CaBrCl (space group P2/m, No. 10), -2.4% equibiaxial strain in (001)
functional: rSCAN
calculated electronic band gap: 5.30 eV